Computed values

A surface N atom (bonded to 5 Ti, and to B of the adsorbate; level with the adsorbate-free surface's top heavy atom) beside intact adsorbed BH3 on clean (100) surface of TiN (coverage = 0.86/nm2) was studied in r2SCAN+rVV10, where its min. N-Ti bond distance equals 2.15 Å, its max. N-Ti bond distance equals 2.20 Å and its N–B bond length to the adsorbate equals 1.54 Å.